reaction MoO2(acac)2* → MoO2(acac)* + acac* on Mo(321) precovered with 5.4 CH3 per nm², 1.67 nm² cell, acac: acetylacetonate by optB88-vdW//rev-vdW-DF2 (remark: the same calculation in rev-vdW-DF2 missed its lab check on clean surfaces' barriers; the layer rearranges into a higher form than its reference, and a lower one may exist; the barrier may be far too high, as the path may not begin at the reactant's lowest pose; the search may have missed a lower arrangement of the layer; DFT didn't follow the whole path) => Ea from the adsorbed reactant 1.25 eV
bond-breaking step RuOF4* → RuF4* + oxygen adatom on ruthenium (0001) with a preadsorbed CH3 density of 5.9 nm⁻², 1.02 nm² cell by optB88-vdW//rev-vdW-DF2 (remark: the same calculation in rev-vdW-DF2 missed its lab check on clean surfaces' barriers) => Ea from the adsorbed reactant 0.17 eV, coverage-induced shift of the transition-state energy from its clean-surface value, both relative to the gas phase 0.15 eV
elementary step CCHCHCC* + * → CCHCHC* + C* on Ir(100) by optB88-vdW//rev-vdW-DF2 (remark: the same calculation in rev-vdW-DF2 missed its lab check) => Ea from the adsorbed reactant 1.49 eV
CF3C(O)CCO(a) → CC(CF3)O(a) + CO(a) on the rhodium (100) surface by RPBE//rev-vdW-DF2 => Ea from the adsorbed reactant 0.52 eV